DFT results

Q: What does r2SCAN+rVV10 give for C10H9F2N3O [P-1]?
A: The energy above hull is 288 meV/atom, the cohesive energy is 4.97 eV/atom and the density is 1.59 g/cm³.

Q: What does DFT (r2SCAN) give for tetragonal La$_2$Pt$_4$AgSi$_3$ [P$\bar{4}$m2, No. 115]?
A: The elastic constant (C11) is 196 GPa, the elastic constant (C12) is 99.0 GPa, the elastic constant (C13) is 128 GPa, the elastic constant (C33) is 204 GPa, the elastic constant (C44) is 44.8 GPa and the elastic constant (C66) is 11.5 GPa.

Task: estimate the r2SCAN+U+rVV10 result for monoclinic Cs$_2$MoBr$_4$Cl$_2$ [C2/m, No. 12].
Answer: formation energy -1.48 eV/atom

Task: estimate the DFT (r2SCAN) result for hexagonal LaPdAuSn [P$\bar{6}$m2, No. 187].
Answer: reflectance (450 nm) 35 %, reflectance (550 nm) 45 %, reflectance (633 nm) 44 % and reflectance (650 nm) 46 %

Task: estimate the DFT (r2SCAN) result for cubic Ba$_4$LaZr$_3$O$_{12}$ [Im$\bar{3}$m, No. 229].
Answer: electrons per atom (filled shells, Ba 5p) 5.9, band centre from the Fermi level (filled shells, Ba 5p) -11.08 eV, electrons per atom (filled shells, La 5d) 1.4, band centre from the Fermi level (filled shells, La 5d) -2.60 eV, electrons per atom (filled shells, La 4f) 0.3 and band centre from the Fermi level (filled shells, La 4f) -1.42 eV

Task: estimate the DFT (r2SCAN) result for hexagonal Gd$_3$CdAlS$_7$ [P6$_3$, No. 173].
Answer: field gradient Vzz (Al) -0.18 ×10²¹ V/m², field gradient's asymmetry (Al) 0.00, quadrupole coupling size (Al) 0.638 MHz and highest NQR line (Al) 0.191 MHz

Task: estimate the DFT (r2SCAN) result for orthorhombic Ca$_5$Ni [Pnma, No. 62].
Answer: electrons per atom (filled shells, Ni 3d) 9.2 and band centre from the Fermi level (filled shells, Ni 3d) -1.41 eV

Task: estimate the DFT (r2SCAN) result for Sr2GaSbO6 [Fm-3m].
Answer: mean Bader charge (Sr) 1.63 e, mean Bader charge (Ga) 2.08 e, mean Bader charge (Sb) 3.10 e and mean Bader charge (O) -1.41 e

Task: estimate the r2SCAN+U+rVV10 result for monoclinic Al$_2$TiCl$_8$ [P2$_1$/c, No. 14].
Answer: largest spin moment within a sphere 1.57 μB and best other order less best altermagnet -1.0 meV per magnetic atom

Q: What does DFT (r2SCAN) give for cubic HfIr$_3$ [Pm$\bar{3}$m, No. 221]?
A: The states at the Fermi level per eV per atom of its element (Hf 5d) is 0.27 and the states at the Fermi level per eV per atom of its element (Ir 5d) is 0.66.

Q: What does hybrid DFT (HSE06) give for monoclinic KBrCl$_6$ [C2/m, No. 12]?
A: The calculated band gap is 3.19 eV.

In experiments on Ca3Al2Ge3O12 (Ia-3d), the optical gap is 6.0 eV (garnet, approximate, absorption edge near 210 nm, diffuse reflectance).
Task: estimate the hybrid DFT (HSE06) result for Ca3Al2Ge3O12 [Ia-3d].
Answer: calculated band gap 5.68 eV

Q: What does r2SCAN+rVV10 give for monoclinic K$_2$Ce$_2$CrSe$_6$ [C2/m, No. 12]?
A: The formation energy is -1.59 eV/atom.

Task: estimate the r2SCAN+rVV10 result for monoclinic Sr$_2$CaAl$_2$As$_4$ [C2/m, No. 12].
Answer: formation energy -1.12 eV/atom

Q: What does r2SCAN+U give for Fe3VSb2(PO4)6 [P1]?
A: The other spins edge below the valence band top is 1.52 eV and the other spins edge above the conduction band bottom is 0.03 eV.

Q: What does DFT (r2SCAN) give for tetragonal MgHf$_3$Pd$_4$ [P4/mmm, No. 123]?
A: The states at the Fermi level per eV per atom of its element (Hf 5d) is 1.15 and the states at the Fermi level per eV per atom of its element (Pd 4d) is 0.27.